{"compound": "protonolysis reaction Ta(CH3O)5(g) + HI(g) → Ta(CH3O)4I(g) + CH3OH(g)", "method": "ωB97X-D3(BJ)", "activation entropy ΔS‡ at 298 K and 1 bar for the singlet pathway from isolated reactants [J/(mol K)]": -156.7, "vibrational zero-point component of Δ‡H on the singlet PES referenced to the separated reactants [kJ mol⁻¹]": 4.2}
{"compound": "gas-phase protolysis TiH(CH3)Cp2 + H2 → TiH2Cp2 + CH4", "method": "ωB97X-D3(BJ)", "activation entropy ΔS‡ at 298 K and 1 bar for the singlet pathway from isolated reactants [J/(mol K)]": -148.4, "vibrational zero-point component of Δ‡H on the singlet PES referenced to the separated reactants [kJ mol⁻¹]": 21.7}
{"compound": "gas-phase addition of H2S to MoOCl4 to form Mo(OH)(SH)Cl4", "method": "ωB97X-D3(BJ)", "activation entropy ΔS‡ at 298 K and 1 bar for the singlet pathway from isolated reactants [J/(mol K)]": -148.6, "vibrational zero-point component of Δ‡H on the singlet PES referenced to the separated reactants [kJ mol⁻¹]": 1.7}
{"compound": "protonolysis reaction SiHI2N(CH3)2(g) + HI(g) → SiI3N(CH3)2(g) + H2(g)", "method": "ωB97X-D3(BJ)", "activation entropy ΔS‡ at 298 K and 1 bar for the singlet pathway from isolated reactants [J/(mol K)]": -157.0, "vibrational zero-point component of Δ‡H on the singlet PES referenced to the separated reactants [kJ mol⁻¹]": 3.0}
{"compound": "gas-phase abstraction step [Ir(EtCp)(CO)2] + NH2 → [Ir(cyclo[C(CHCH3)CHCHCHCH])(CO)2] + NH3", "method": "ωB97X-D3(BJ)", "entropy of activation at 298 K with respect to the free reactants (doublet channel, 1 bar standard state) [J/(mol K)]": -144.9, "ΔZPE‡ (doublet, relative to separated reactants) [kJ mol⁻¹]": -2.3}
{"compound": "protonolysis reaction Si(CH3)4(g) + N2H4(g) → Si(CH3)3(NHNH2)(g) + CH4(g)", "method": "ωB97X-D3(BJ)", "activation entropy ΔS‡ at 298 K and 1 bar for the singlet pathway from isolated reactants [J/(mol K)]": -148.0, "vibrational zero-point component of Δ‡H on the singlet PES referenced to the separated reactants [kJ mol⁻¹]": -3.8}
{"compound": "gas-phase ligand exchange Ti(CH3)2Cp2 + Zn(C2H5)2 → Ti(C2H5)(CH3)Cp2 + Zn(C2H5)(CH3)", "method": "ωB97X-D3(BJ)", "activation entropy ΔS‡ at 298 K and 1 bar for the singlet pathway from isolated reactants [J/(mol K)]": -224.4, "vibrational zero-point component of Δ‡H on the singlet PES referenced to the separated reactants [kJ mol⁻¹]": 10.9}
{"compound": "gas-phase SiHCl3 activation by PtCl2(CO) through oxidative addition to yield PtH(SiCl3)Cl2(CO)", "method": "ωB97X-D3(BJ)", "activation entropy ΔS‡ at 298 K and 1 bar for the singlet pathway from isolated reactants [J/(mol K)]": -182.9, "vibrational zero-point component of Δ‡H on the singlet PES referenced to the separated reactants [kJ mol⁻¹]": 3.2}
{"compound": "gas-phase oxidative addition Mo(EtCp)2 + CH4 → MoH(EtCp)2(CH3)", "method": "ωB97X-D3(BJ)", "activation entropy ΔS‡ at 298 K and 1 bar for the singlet pathway from isolated reactants [J/(mol K)]": -169.8, "vibrational zero-point component of Δ‡H on the singlet PES referenced to the separated reactants [kJ mol⁻¹]": 4.8}
{"compound": "gas-phase oxidative addition Ir(hfac)(CO) + H2O → IrH(hfac)(OH)(CO), hfac = 1,1,1,5,5,5-hexafluoropentane-2,4-dionate", "system": "hfac: hexafluoroacetylacetonate", "method": "ωB97X-D3(BJ)", "activation entropy ΔS‡ at 298 K and 1 bar for the singlet pathway from isolated reactants [J/(mol K)]": -153.5, "vibrational zero-point component of Δ‡H on the singlet PES referenced to the separated reactants [kJ mol⁻¹]": -0.3}
{"compound": "the gas-phase protolysis AlFI2 + HI → AlI3 + HF", "method": "ωB97X-D3(BJ)", "activation entropy ΔS‡ at 298 K and 1 bar for the singlet pathway from isolated reactants [J/(mol K)]": -150.3, "vibrational zero-point component of Δ‡H on the singlet PES referenced to the separated reactants [kJ mol⁻¹]": -0.2}
{"compound": "gas-phase CH3OH oxidative addition at (acac)Ir(COD) forming (acac)IrH(CH3O)(COD)", "system": "acac: acetylacetonate, cod: 1,5-cyclooctadiene", "method": "ωB97X-D3(BJ)", "activation entropy ΔS‡ at 298 K and 1 bar for the singlet pathway from isolated reactants [J/(mol K)]": -171.8, "vibrational zero-point component of Δ‡H on the singlet PES referenced to the separated reactants [kJ mol⁻¹]": -4.7}
{"compound": "Cp2MoH2 + SiCl4 → Cp2Mo(H)Cl + SiHCl3 exchange in the gas phase", "method": "ωB97X-D3(BJ)", "activation entropy ΔS‡ at 298 K and 1 bar for the singlet pathway from isolated reactants [J/(mol K)]": -166.5, "vibrational zero-point component of Δ‡H on the singlet PES referenced to the separated reactants [kJ mol⁻¹]": 3.5}
{"compound": "the gas-phase reaction MoCp2 + cyclo[NHSiH2NHSiH2] → MoH(cyclo[NSiH2NHSiH2])Cp2", "system": "second reactant: a molecular model of a silazane ring of two Si; surface modeled: silicon nitride", "method": "ωB97X-D3(BJ)", "remark": "a structure keeps a stray imaginary mode", "activation entropy ΔS‡ at 298 K and 1 bar for the singlet pathway from isolated reactants [J/(mol K)]": -192.0, "vibrational zero-point component of Δ‡H on the singlet PES referenced to the separated reactants [kJ mol⁻¹]": 1.1}
{"compound": "the gas-phase protolysis SiCl3F + HF → SiCl2F2 + HCl", "method": "ωB97X-D3(BJ)", "activation entropy ΔS‡ at 298 K and 1 bar for the singlet pathway from isolated reactants [J/(mol K)]": -137.2, "vibrational zero-point component of Δ‡H on the singlet PES referenced to the separated reactants [kJ mol⁻¹]": 1.5}
{"compound": "protonolysis reaction Sn(CH3)F3(g) + HF(g) → SnF4(g) + CH4(g)", "method": "ωB97X-D3(BJ)", "activation entropy ΔS‡ at 298 K and 1 bar for the singlet pathway from isolated reactants [J/(mol K)]": -147.9, "vibrational zero-point component of Δ‡H on the singlet PES referenced to the separated reactants [kJ mol⁻¹]": -2.1}
{"compound": "the gas-phase protolysis SiF3OCH3 + CH3OH → SiF2(OCH3)2 + HF", "method": "ωB97X-D3(BJ)", "activation entropy ΔS‡ at 298 K and 1 bar for the singlet pathway from isolated reactants [J/(mol K)]": -177.1, "vibrational zero-point component of Δ‡H on the singlet PES referenced to the separated reactants [kJ mol⁻¹]": -1.3}
{"compound": "protonolysis reaction HfH(CH3O)3(g) + H2(g) → HfH2(CH3O)2(g) + CH3OH(g)", "method": "ωB97X-D3(BJ)", "activation entropy ΔS‡ at 298 K and 1 bar for the singlet pathway from isolated reactants [J/(mol K)]": -113.2, "vibrational zero-point component of Δ‡H on the singlet PES referenced to the separated reactants [kJ mol⁻¹]": 10.8}
{"compound": "abstraction Si(OCH3)4(g) + NH2(g) → Si(OCH2)(OCH3)3(g) + NH3(g)", "method": "ωB97X-D3(BJ)", "entropy of activation at 298 K with respect to the free reactants (doublet channel, 1 bar standard state) [J/(mol K)]": -143.4, "ΔZPE‡ (doublet, relative to separated reactants) [kJ mol⁻¹]": -0.6}
{"compound": "gas-phase formation of WH3Br2 and SiH3Br from WH2Br3 and SiH4 via ligand exchange", "method": "ωB97X-D3(BJ)", "entropy of activation at 298 K with respect to the free reactants (doublet channel, 1 bar standard state) [J/(mol K)]": -158.5, "ΔZPE‡ (doublet, relative to separated reactants) [kJ mol⁻¹]": 10.2}
{"compound": "gas-phase protolysis Pt(CH3)2(cod) + CH3CH2OH → Pt(CH3CH2O)(CH3)(cod) + CH4", "system": "cod: 1,5-cyclooctadiene", "method": "ωB97X-D3(BJ)", "activation entropy ΔS‡ at 298 K and 1 bar for the singlet pathway from isolated reactants [J/(mol K)]": -188.4, "vibrational zero-point component of Δ‡H on the singlet PES referenced to the separated reactants [kJ mol⁻¹]": -6.4}
{"compound": "gas-phase reaction Pt(CH3)3Cp → Pt(CH3)Cp + C2H6", "method": "PBE0-D3(BJ)", "remark": "the same calculation in ωB97M-V missed its lab check on main-group barriers", "S(TS) − S(reactants) at 298 K and 1 bar, single step [J/(mol K)]": -11}
{"compound": "the gas-phase protolysis Al(CH3CH(CH3)O)(CH3)2 + HBr → Al(CH3CH(CH3)O)(CH3)Br + CH4", "method": "ωB97X-D3(BJ)", "activation entropy ΔS‡ at 298 K and 1 bar for the singlet pathway from isolated reactants [J/(mol K)]": -154.2, "vibrational zero-point component of Δ‡H on the singlet PES referenced to the separated reactants [kJ mol⁻¹]": 1.5}
{"compound": "gas-phase protolysis SiH(CH3)3 + CH3C(O)OH → Si(CH3)3(OC(CH3)(O)) + H2", "method": "ωB97X-D3(BJ)", "activation entropy ΔS‡ at 298 K and 1 bar for the singlet pathway from isolated reactants [J/(mol K)]": -163.7, "vibrational zero-point component of Δ‡H on the singlet PES referenced to the separated reactants [kJ mol⁻¹]": -7.1}
{"compound": "homogeneous gas-phase silylation step SiH3N(CH3)2 + Si2Cl6 → SiH3SiCl3 + SiCl3N(CH3)2", "method": "ωB97X-D3(BJ)", "activation entropy ΔS‡ at 298 K and 1 bar for the singlet pathway from isolated reactants [J/(mol K)]": -214.5, "vibrational zero-point component of Δ‡H on the singlet PES referenced to the separated reactants [kJ mol⁻¹]": 10.2}
{"compound": "gas-phase protolysis Rh(C2H4)2Cp + HBr → Rh(C2H4)2Br + CpH", "method": "ωB97X-D3(BJ)", "activation entropy ΔS‡ at 298 K and 1 bar for the singlet pathway from isolated reactants [J/(mol K)]": -151.5, "vibrational zero-point component of Δ‡H on the singlet PES referenced to the separated reactants [kJ mol⁻¹]": 3.2}
{"compound": "the gas-phase ligand exchange SiH3N(CH3)2 + Si(CH3)3(N(CH3)2) → SiH2(N(CH3)2)2 + SiH(CH3)3", "method": "ωB97X-D3(BJ)", "activation entropy ΔS‡ at 298 K and 1 bar for the singlet pathway from isolated reactants [J/(mol K)]": -223.6, "vibrational zero-point component of Δ‡H on the singlet PES referenced to the separated reactants [kJ mol⁻¹]": 11.6}
{"compound": "gas-phase reaction SiF3N(CH3)2 → CH3NCH2 + SiHF3", "method": "PBE0-D3(BJ)", "remark": "the same calculation in ωB97M-V missed its lab check on main-group barriers", "S(TS) − S(reactants) at 298 K and 1 bar, single step [J/(mol K)]": 6}
{"compound": "gas-phase insertion pathway from SiF4 + GeH2 to GeH2FSiF3", "method": "ωB97X-D3(BJ)", "activation entropy ΔS‡ at 298 K and 1 bar for the singlet pathway from isolated reactants [J/(mol K)]": -141.0, "vibrational zero-point component of Δ‡H on the singlet PES referenced to the separated reactants [kJ mol⁻¹]": 9.0}
{"compound": "protonolysis reaction WBr2F3(g) + HF(g) → WBrF4(g) + HBr(g)", "method": "ωB97X-D3(BJ)", "entropy of activation at 298 K with respect to the free reactants (doublet channel, 1 bar standard state) [J/(mol K)]": -153.5, "ΔZPE‡ (doublet, relative to separated reactants) [kJ mol⁻¹]": -4.5}
{"compound": "protonolysis reaction Ta(CH3)3(OH)Cl(g) + H2O(g) → Ta(CH3)3(OH)2(g) + HCl(g)", "method": "ωB97X-D3(BJ)", "activation entropy ΔS‡ at 298 K and 1 bar for the singlet pathway from isolated reactants [J/(mol K)]": -150.1, "vibrational zero-point component of Δ‡H on the singlet PES referenced to the separated reactants [kJ mol⁻¹]": -4.8}
{"compound": "gas-phase insertion pathway from YCl3 + SiF2 to Y(SiClF2)Cl2", "method": "ωB97X-D3(BJ)", "activation entropy ΔS‡ at 298 K and 1 bar for the singlet pathway from isolated reactants [J/(mol K)]": -168.0, "vibrational zero-point component of Δ‡H on the singlet PES referenced to the separated reactants [kJ mol⁻¹]": 4.8}